DFT results

r2SCAN+rVV10 run on a rearranged form of amorphous SiO2 with free OH, after adsorbing 4.1 HF per nm², 1.45 nm² cell (remark: a rebuilt layer, which a real surface needn't reach; one patch of a glass that a learned potential made) finished: CBM of the slab's upper half vs. vacuum = -1.65 eV